Simulation summary

| Compound | Space group | System | Theory | Remark | Result |
|---|---|---|---|---|---|
| the reaction HfH(NH)F* → HfHF* + NH* on Hf/N-terminated HfN(100) | - | - | optB88-vdW//rev-vdW-DF2 | the same calculation in rev-vdW-DF2 missed its lab check | reaction barrier measured from the adsorbed reactant 2.31 eV |
| amorphous Ga-Zn oxide (Ga:Zn = 1:5) | - | Zn atom (bonded to 5 O; to 4 O without the defect; 3.62 Å from the defect) at an O vacancy with one H 2.8 Å away (charge -1; as H on metal; the missing O was bonded to 1 Ga and 2 Zn; the metals nearest to the vacant site are Zn at 1.5 Å, Ga at 1.6 Å, Zn at 1.9 Å, Zn at 3.2 Å and Zn at 3.5 Å) | LAK on r2SCAN geometries | such values missed their lab check; a learned potential made the glass; metals trap two of the electrons, and in HSE06 such forms are almost never as stable as charge +1; the sign means little, as η is near 1 | electric quadrupole interaction constant C_Q(⁶⁷Zn) 19.5 MHz |
| amorphous indium gallium oxide with an atomic In:Ga ratio of 1:1 | - | O atom (bonded to 2 In and 1 Ga; 2.98 Å from the defect) at interstitial H (charge -1; as H on metal; nearest metals In at 1.8 Å, In at 2.2 Å, In at 2.5 Å, Ga at 3.0 Å and Ga at 3.2 Å) | HSE06 on r2SCAN geometries | such values missed their lab check; a learned potential made the glass; usually not the lowest form at this charge | nuclear quadrupole coupling constant C_Q of ¹⁷O 6.11 MHz |
| Cu | No. 225 | Co_Cu-O_i pair, 4.04 Å pair in a 108-site cell, 1 host atom common to both first shells, O–Cu coordination number 6 | RPBE on rescaled r2SCAN geometries | not checked against measurements | binding energy Eb (positive values indicate an attractive interaction) 0.019 eV |
| ScN | No. 225 | under (110)[1-10] shear, all other stress components relaxed | r2SCAN meta-GGA | past the first instability in r2SCAN | relative change in shear-plane spacing at 28% shear strain 7.4 %; relative change in shear-plane spacing at 31.5% shear strain 9.0 %; relative change in shear-plane spacing at 35% shear strain 10.6 % |
| α-Al2O3 | No. 167 | nearest-neighbor V_Al–Si_Al pair, charge +1, C3 symmetry, atom: the defect's Si, with 6 O as neighbours | RPBE at r2SCAN's lattice | the ground state's spin is unsure | Einstein wavenumber ν̃_E in the stiffest direction with the remaining atoms held fixed 438 cm-1 |
| bare α-quartz SiO2(0001), closed by siloxane bridges | - | C atom (in C3H8N; bonded to 3 H and C) of the adsorbed product of the step Hf(NEtMe)4 → Hf(NEtMe)3* + NEtMe*, coverage 0.70 × 10¹⁴ cm⁻² | r2SCAN ΔSCF on r2SCAN+rVV10 geometries | its lab check passed, but had no case like this; the product may have lower forms | C 1s binding energy (referenced to the vacuum level of the adsorbate-free surface, calibrated to one measured line) 290.88 eV |
| InAs (001) (beta2(2x4) reconstruction, otherwise clean) | - | reaction AsH2C(CH3)3(g) + CH3* → AsHC(CH3)3* + CH4(g) (exchange with a surface group; the molecule's H atom bonds to the surface group's C atom, and the rest of the molecule stays on the surface) at a surface In atom at the trench's edge, with an H-terminated As neighbour, 2.96 nm² supercell | transition-state theory on r2SCAN+rVV10 | not checked against measurements | lg(k/s⁻¹), adsorbed state → TS, at 400 °C 2.9; lg(k/s⁻¹), adsorbed state → TS, at 550 °C 4.6; lg(k/s⁻¹), adsorbed state → TS, at 700 °C 5.8 |
| gaseous SiH3(iPr-amd) | - | name: (N,N'-diisopropylacetamidinato)silane | binary-encounter-Bethe (BEB) theory on G0W0 levels//ωB97X-D3(BJ) | not checked against measurements | electron energy at the ionization cross section maximum 72 eV |
| the reaction cyclo[CCCH2CHCCHCHCH]* → cyclo[CCCHCHCCHCHCH]* + H* on Rh(100) | - | - | harmonic transition-state theory on rev-vdW-DF2 | this method missed its lab check on barriers | log10(kf/s⁻¹) at 200 °C 4.4; log10(kf/s⁻¹) at 300 °C 6.0; log10(kf/s⁻¹) at 400 °C 7.1; log10 kb (s⁻¹ per site, unit coverages) at 300 °C 5.5 |
| C | No. 227 | nearest-neighbor Sn_C–O_C pair, charge -1, spin 1/2, about C1 symmetry, nucleus: O with 1 C at 1.30 Å and 1 Sn at 1.84 Å, part of the defect, 1.87 Å from the atom with the most spin | r2SCAN on HSE06 geometries | - | ¹⁷O quadrupolar coupling constant CQ -9.37 MHz; Voronoi atomic spin population ρ 0.082 electrons |
| the gas-phase ligand exchange HfF4 + Al(N(CH3)2)3 → Hf(N(CH3)2)F3 + Al(N(CH3)2)2F | - | - | PW6B95-D3(BJ)//ωB97X-D3(BJ) | not checked against measurements | H(products) − H(reactants) at 298 K -2.7 kJ/mol |
| amorphous InGaZnO4 with 6.9 OH per nm² | - | N atom (bonded to 2 C and Ga; accepting an H bond from O) of intact adsorbed Ga(NMe2)3, coverage 0.86 per nm² | PBEsol ΔSCF on r2SCAN+rVV10 geometries | not checked against measurements; one small patch, and a learned potential made the glass; the surface is metastable, as it has a lower form; a bond of the surface opens | core-level N 1s binding-energy shift (relative to N bonded to 2 C and Ga in gaseous Ga(NMe2)3) -0.22 eV |
| 4H-SiC(0001), with one OH on each top Si atom | - | ordered monolayer of the silanetriol C2H8O3Si (O-H* + R-Si(OH)3 → O-Si(OH)2R* + H2O, R = ethyl), 4.07 molecules per nm², 1 per cell | optB88-vdW on rev-vdW-DF2 geometries | not checked against measurements; on the hexagonally stacked one of this polytype's two terraces; the silanes aren't cross-linked | monolayer formation energy per molecule from the uncoated substrate and the vapor (negative values favorable) -0.66 eV |
| Co_2 on OH-covered monoclinic HfO2(-111) (terminal OH: 2.3 nm⁻², bridging OH: 2.3 nm⁻²) | - | lowest-lying isomer found, unreacted with the support | r2SCAN+rVV10 | this method missed its lab check | binding energy per atom relative to isolated adatoms (positive = bound) 0.58 eV; E_(N−1) + E1 − EN (adsorbed clusters and isolated adatom) 1.17 eV; cluster binding energy per atom with respect to atoms in vacuum (> 0 if bound) 2.69 eV |
| amorphous gallium zinc oxide with an atomic Ga:Zn ratio of 2:1 | - | Ga atom (bonded to 4 O; 3.57 Å from the defect) at interstitial H (charge -1; as H on metal; nearest metals Ga at 1.6 Å, Ga at 2.5 Å, Ga at 2.9 Å, Ga at 3.0 Å and Ga at 3.2 Å) | LAK on r2SCAN geometries | such values missed their lab check; a learned potential made the glass; usually not the lowest form at this charge | NQCC C_Q for Ga-71 -16.9 MHz |
| chlorine-assisted abstraction HCOOH* + Cl* → HCOO* + HCl* on Mo(321) precovered with 7.2 Cl per nm² | - | slab area 1.11 × 10⁻¹⁴ cm² per cell | harmonic transition-state theory on RPBE//rev-vdW-DF2 | the barrier may be too high, as the path starts above the reactants' lowest state; the layer rearranges into a higher form than its reference, and a lower one may exist | log10 kb (s⁻¹ per site, unit coverages) at 300 °C 2.9 |
| hydroxylated hexagonal La2O3(0001), with 10.0 OH per nm² | - | reaction O-H* + O-AlEt2* → (O)2AlEt* + C2H6 (later ligand exchange; following O-H* + AlEt3 → O-AlEt2* + C2H6; the grafted Al is bonded to one O and one OH of the surface), 1.20 nm² cell | transition-state theory on RPBE//r2SCAN+rVV10 | r2SCAN+rVV10 missed its lab check on barriers; may be largely strain; other bonds change too | common logarithm of the reaction rate constant over the barrier (s⁻¹) at T = 100 °C 2.7; common logarithm of the reaction rate constant over the barrier (s⁻¹) at T = 200 °C 4.9; common logarithm of the reaction rate constant over the barrier (s⁻¹) at T = 300 °C 6.3; common logarithm of the reaction rate constant over the barrier (s⁻¹) at T = 400 °C 7.3 |
| subsurface interstitial N under the Si-terminated NiSi2(111) surface | - | the most weakly bound atom of an adsorbed layer of 5.9 N atoms/nm² (3 per cell), with the others left on the surface, most stable site 2.58 to 5.16 Å deep | rev-vdW-DF2 | the layer reconstructs the surface, and other reconstructions may be lower; a whole plane shifted sideways, so it may depend on the slab's size | vertical position of N above the clean surface's outermost atoms -3.38 Å; minimum N–Si interatomic distance 1.76 Å; minimum N–Ni interatomic distance 1.97 Å; nearest-neighbor N–N distance between this atom and the rest of the layer 4.97 Å; Bader charge on N -2.08 e |
| reaction Ru(dmpd)2* → Ru(CH3C(CH)CHC(CH2)CH3)(dmpd)* + H* on Ru(0001) precovered with 10.1 H per nm² | - | 1.59 nm² cell, dmpd: 2,4-dimethylpentadienyl | rev-vdW-DF2 | this method missed its lab check on clean surfaces' barriers; the search may have missed a lower arrangement of the layer | reaction barrier measured from the adsorbed reactant 0.32 eV; transition-state destabilisation relative to the clean surface, both energies referenced to the gas (positive = less stable) 0.40 eV |
| hydrogen interstitial (H_i) in amorphous SnO2 | - | avg. over sites | r2SCAN meta-GGA | a learned potential made the glass; not checked against measurements; some of its traps are shallow in r2SCAN, and may ionise in a larger cell | energy of a hydroxyl group with two neighbouring trapped electrons, referenced to the hydride (net charge -1) -1.22 eV |
| amorphous phase of In-Ga-Zn-O with 3:1:1 cation stoichiometry | - | O atom (bonded to 3 In; 3.35 Å from the defect) at interstitial H (charge -1; as H on metal; nearest metals In at 1.9 Å, In at 2.0 Å, Zn at 2.7 Å, Ga at 2.9 Å and In at 3.4 Å) | r2SCAN meta-GGA | not checked against measurements; a learned potential made the glass; usually not the lowest form at this charge; without the cell's charged background, about 0.2 eV higher per unit of positive charge; with the core hole its sign may differ | O 1s binding energy shift without final-state effects, relative to the O average in the defect-free film -0.56 eV; initial-state O 1s core-level binding energy shift relative to the same atom in the defect-free structure -0.01 eV |
| amorphous phase of In-Ga-Zn-O with 1:4:1 cation stoichiometry | - | O atom (bonded to 1 In and 2 Ga; 3.48 Å from the defect) at an O vacancy (charge +2; the missing O was bonded to 2 Ga and 1 Zn; nearest metals Ga at 2.0 Å, Ga at 2.3 Å, Ga at 2.6 Å, Zn at 2.7 Å and In at 3.4 Å) | r2SCAN meta-GGA | not checked against measurements; a learned potential made the glass; includes a lasting rearrangement of the glass; without the cell's charged background, about 0.2 eV higher per unit of positive charge; with the core hole its sign may differ | O 1s binding energy shift without final-state effects, relative to the O average in the defect-free film 0.31 eV; initial-state O 1s core-level binding energy shift relative to the same atom in the defect-free structure 0.37 eV |
| SiCl on the Si-terminated (110) surface of Mo3Si precovered with 8.9 C/nm² | - | slab area 1.35 × 10⁻¹⁴ cm² per cell | RPBE//rev-vdW-DF2 | the same calculation in rev-vdW-DF2 missed its lab check on clean surfaces; the surface itself rearranges; the layer rearranges into a higher form than its reference, and a lower one may exist; may include a further rebuilding of the surface | reaction energy to form it from the gases SiH4, HCl and H2 -0.38 eV |
| GaAs | No. 216 | Ga-site Sn in the core of the 90° Ga-core Shockley partial, Burgers vector 1/6⟨112⟩, line along ⟨110⟩, glide plane (111), core structure: glide set, with the double-period reconstruction, one defect per 16.0 Å of line | r2SCAN meta-GGA | this method missed its lab check in Si; includes the potential of a charged line, which depends on the cell | binding energy to the dislocation (positive = attractive) at a Fermi level 0.21 eV above the VBM 0.79 eV; binding energy to the dislocation (positive = attractive) at a Fermi level 0.82 eV above the VBM 0.79 eV |
| RhAl | No. 221 | V_Al–P complex, P coordination: 8 Rh + 6 Al, vacancy E_f included, P ref.: PH3 with H2 evolved, Al ref.: pure element | RPBE on rescaled r2SCAN geometries | not checked against measurements | solution energy without ZPE correction 2.67 eV; solution energy with zero-point vibrational energy (ZPVE) evaluated at the r2SCAN level 2.48 eV |
| beta-Ga2O3 | No. 12 | nearest-neighbor S_O–Li_Ga pair, net charge +2, Ga and O sites with Ga–O bond lengths of 1.94–2.07 Å (×6) and 1.87–2.07 Å (×4) respectively | r2SCAN meta-GGA | such values missed their lab check | mean initial-state O 1s binding energy shift of 2 atoms at 2.1 Å from the defect centre, relative to the pristine crystal 2.54 eV; mean initial-state O 1s binding energy shift of 2 atoms at 2.2 Å from the defect centre, relative to the pristine crystal 0.48 eV; initial-state shift in O 1s core-electron binding energy (ΔCEBE) from its perfect-crystal value, for a single atom 2.6 Å from the defect center -0.34 eV; initial-state shift in O 1s core-electron binding energy (ΔCEBE) from its perfect-crystal value, for a single atom 3.0 Å from the defect center 1.19 eV; initial-state shift in O 1s core-electron binding energy (ΔCEBE) from its perfect-crystal value, for a single atom 3.6 Å from the defect center 0.85 eV; initial-state shift in O 1s core-electron binding energy (ΔCEBE) from its perfect-crystal value, for a single atom 3.7 Å from the defect center 0.49 eV |
| Si(110), with one H on each top Si atom | - | etch step (*Si)(*SiH)Si(OH)2 + H2O(g) + H2O(g) → (*Si)Si(OH)3 + *SiH2 + H2O(g) (H2O breaking the Si-Si chain bond, with a second H2O as the proton's relay; once the site has reacted with 1 H2O), 1.25 nm² cell | HSE06-D3(BJ)//r2SCAN+rVV10 with a CCSD(T) cluster correction | r2SCAN+rVV10 missed its lab check on barriers | barrier height ΔE‡ above the adsorbed pre-reaction complex 2.15 eV; TS energy relative to isolated reactants 1.29 eV; reverse activation energy relative to the adsorbed products 1.79 eV |
| w-AlN | - | nearest-neighbor C_N–Be_Al pair, charge +1, spin 1/2, about Cs symmetry, nucleus: Al with 3 N at 1.86 to 1.88 Å and 1 C at 1.94 Å, 1.94 Å from the atom with the most spin | HSE06 hybrid DFT | this charge is never the stable one | ²⁷Al quadrupolar coupling constant 3.88 MHz; asymmetry parameter of the electric-field-gradient (EFG) tensor 0.01; Voronoi atomic spin population ρ 0.008 electrons; site-projected net spin of s character (PAW sphere) -0.002 electrons; p contribution to the site's PAW-sphere spin magnetisation -0.003 electrons; atomic d spin population ρd (PAW sphere) 0.004 electrons |
| defect-free single crystal of face-centered cubic Ir | - | tensile strain along the normal of (112), 0 K, laterally clamped with no shear, minimum cell that admits no slip | RPBE | not checked against measurements | peak normal stress σ_max in an ab initio tensile test 44.4 GPa |
| monoclinic ZrO2 | - | nearest-neighbor Mg_Zr–Cl_O pair, charge -2, spin 1/2, on the O site with 3 Zr at a mean 2.09 Å, about C1 symmetry, nucleus: Zr with 7 O at 2.04 to 2.30 Å, 5.63 Å from the atom with the most spin | HSE06 hybrid DFT | hardly checked against measurements for such a metal; much of the isotropic part may be the PAW potential's error; the isotropic part is numerically unsure by about 3 MHz; the orbital term is left out, and may be large; the isotropic part lacks core polarization | ⁹¹Zr isotropic hyperfine coupling constant -6.29 MHz |
| amorphous gallium zinc oxide with an atomic Ga:Zn ratio of 1:1 | - | O atom (bonded to 1 Ga and 3 Zn; to 4 Zn without the defect; 2.40 Å from the defect) at an O vacancy (charge +2; the missing O was bonded to 2 Ga and 2 Zn; nearest metals Ga at 1.9 Å, Zn at 2.2 Å, Zn at 2.3 Å, Ga at 3.3 Å and Zn at 3.6 Å) | HSE06 on r2SCAN geometries | such values missed their lab check; a learned potential made the glass; includes a lasting rearrangement of the glass | nuclear quadrupole coupling constant C_Q of ¹⁷O -4.74 MHz |